DFT results

| compound | space group | theory | remark | formation enthalpy [eV per atom] |
|---|---|---|---|---|
| orthorhombic AgC$_{2}$N$_{3}$ | Cmcm | LDA | - | 0.34 |
| hexagonal V$_{2}$CO | P6$_{3}$/mmc | r2SCAN | - | -1.36 |
| trigonal HfZrV$_{2}$N$_{4}$ | P3m1 | PET-OMat-S (machine-learned potential) | doubtful: it includes the strain energy of another functional's geometry | -1.00 |
| orthorhombic NbS$_{3}$ | Cmcm | r2SCAN+D3(BJ) | - | -1.01 |